Task: estimate the r2SCAN+rVV10 result for CuPtWTi (Pmmm).
Answer: ΔHf -0.22 eV per atom

Q: What does r²SCAN give for RhAu7 (Fm-3m)?
A: The density ρ is 18.07 g/cm³, the mean distance to the closest neighbouring atom is 2.887 angstrom, the lattice parameter a is 8.166 angstrom and the average Au-site bond length (12 nearest neighbors) is 2.887 angstrom.

Q: What does MACE-MPA-0 (machine-learned potential) give for Ti3Ru2CoAl3 (P-62m)?
A: The cell volume per atom is 14.6 Å³ per atom.

Q: What does HSE give for Ba4H4At3I (I4mm)?
A: The calculated lowest direct band-gap energy E_dir is 3.588 eV.

Task: estimate the GGA-PBEsol result for Al2Fe7 (P-3m1) (under an applied pressure of 9 GPa).
Answer: lowest zone-center optical phonon frequency (negative if imaginary) 149.3 cm⁻¹

Q: What does r2SCAN+SOC give for In2Mg (P-62m) (remark: doubtful)?
A: The density of states within about 0.2 eV of the Fermi energy is 0.454 states/eV per atom.

Task: estimate the PBEsol+DMFT result for Nb3Pd (Cmmm).
Answer: largest lasting magnetic moment of any d shell in the paramagnetic regime 0.121 μ_B, highest instantaneous on-site magnetic moment of the d electrons 1.752 μ_B and m*/m_band 1.112

Q: What does MACE-MPA-0+D3(BJ) (machine-learned potential) give for NiZr2S4 (Cm)?
A: The cell volume per atom is 18.7 Å³ per atom.

Task: estimate the SevenNet-l3i5 (machine-learned potential) result for La2NiZn (Amm2) (remark: doubtful: it relaxed to a cell whose proportions differ from the given one's by over 8%).
Answer: cell volume per atom 25.2 Å³ per atom

Q: What does MACE-MPA-0+D3(BJ) (machine-learned potential) give for BiYLu2O6 (R3)?
A: The bulk modulus B0 is 140 GPa.

Q: What does GGA-PBEsol give for YZr2Rh3 (P4/mmm) (remark: doubtful)?
A: The density of states within about 0.2 eV of the Fermi energy is 0.848 states/eV per atom.

Task: estimate the r²SCAN result for Ir2FeMo (I-4m2) (remark: without LO-TO splitting).
Answer: top zone-centre optical mode 202 cm⁻¹

Q: What does TM give for Ca2SrBaP2O (I4mm) (uniaxial strain ε = +1% along [001])?
A: The calculated band gap is 0.81 eV.

Q: What does r²SCAN give for beta-Sn (I41/amd) (+0.5% uniaxial strain along [001])?
A: The average transverse strain is -0.139 %.

Q: What does r²SCAN give for GaAg2SrGe (Imm2)?
A: The cell volume per atom is 21.8 Å³ per atom.

Q: What does MACE-MPA-0 (machine-learned potential) give for Pt2MgSi2 (C2/m)?
A: The lowest zone-center optical phonon frequency (negative if imaginary) is 83.28 cm⁻¹.

Task: estimate the GGA-PBEsol result for CdCa4 (I4/m) (remark: without LO-TO splitting).
Answer: top zone-centre optical mode 168 cm⁻¹

Task: estimate the r²SCAN result for Sn2Al3PtY3 (P-62m).
Answer: ΔHf -0.88 eV per atom

Task: estimate the HISS result for Ti3Se2S4 (C2/m) (under an applied pressure of 2 GPa) (remark: doubtful).
Answer: calculated lowest direct band-gap energy E_dir 1.212 eV

Q: What does optPBE-vdW give for PH2F3 (Cmcm) (under an applied pressure of 2 GPa) (remark: without LO-TO splitting)?
A: The top zone-centre optical mode is 2623 cm⁻¹.

Q: What does HSE03 give for HgTa8 (I4/mmm)?
A: The cell volume per atom is 18.3 Å³ per atom.

Q: What does sX-LDA give for Cd5Hg3S5Se3 (P3m1) (lattice parameters set to Hg3Zn5S5Se3 values)?
A: The calculated lowest direct band-gap energy E_dir is 0.782 eV.

Q: What does GGA-PBEsol give for CsAsSTe (R3m)?
A: The electron effective mass m* is 0.14 m_0.

Task: estimate the LDA result for Ga2Fe2S5 (P-3m1) (remark: not the ground state).
Answer: net magnetic moment μ 0.81 μB per atom

In the lab, WS2 (R3m) shows an optical gap of 2.07 eV (3R).
Task: estimate the HSEsol result for 3R-WS2 (R3m).
Answer: calculated band gap 1.64 eV

Task: estimate the PET-OMAD-S+D3(BJ) (machine-learned potential) result for Ca3S2Te (P-3m1).
Answer: polycrystalline shear modulus in the Voigt-Reuss-Hill approximation 37.19 GPa, Hill-averaged Young's modulus 91.64 GPa, C11 104.0 GPa, C12 27.65 GPa, C13 39.89 GPa and C33 90.17 GPa

Task: estimate the vdW-DF-cx result for Zr4Ti4SiGe3 (I4mm) (remark: doubtful: it includes the strain energy of another functional's geometry).
Answer: ΔHf -0.81 eV per atom

Q: What does PET-MAD-S 1.6 (machine-learned potential) give for RhRuBa2Ge2 (P-4m2) (remark: without LO-TO splitting)?
A: The top zone-centre optical mode is 241 cm⁻¹.

Q: What does PET-OMAD-S (machine-learned potential) give for Cd3MgTe3Se (R3m)?
A: The cell volume per atom is 32.3 Å³ per atom.

Task: estimate the GGA-PBEsol result for Pb2AgLiI6 (R3) (under an applied pressure of 4 GPa).
Answer: calculated band gap 2.34 eV

Task: estimate the PET-OMat-S (machine-learned potential) result for SnGe (P-6m2) (uniaxial strain ε = +1.5% along [0001]).
Answer: ΔE vs. the undeformed cell 2.058 meV atom⁻¹ and axial stress under uniaxial loading (tensile positive) 1.419 GPa

Q: What does r²SCAN give for MnCuPtAu (Pmmm) (on the lattice of MnIrPtAu)?
A: The mean distance to the closest neighbouring atom is 2.766 angstrom and the average Cu-site bond length (12 nearest neighbors) is 2.779 angstrom.